cubic La$_2$O$_3$ (Ia$\bar{3}$, cubic), interstitial Au atom (Au$_\text{i}$), with the pure elements as reservoirs
functional: r2SCAN with HSE06 band edges
remark: a lower state may be missing; not checked against measurements
formation energy for E$_F$ in the middle of the band gap: 2.90 eV
thermodynamically stable charge state at E$_F$ = E$_{VBM}$ + E$_g$/2: 1 e

amorphous InGaZnO4, O atom (bonded to 2 In, 1 Ga and 1 Zn; 2.81 Å from the defect) at an O vacancy holding one H (charge -1; as H on metal; the missing O was bonded to 1 In and 2 Ga; nearest metals Ga at 1.7 Å, Ga at 1.8 Å, In at 2.4 Å, Zn at 2.8 Å and Zn at 3.2 Å)
functional: r²SCAN
remark: such values missed their lab check; a learned potential made the glass; metals trap two of the electrons, and in HSE06 such forms are almost never as stable as charge +1
¹⁷O quadrupolar coupling constant C_Q: 4.83 MHz
electric-field-gradient (EFG) asymmetry η: 0.31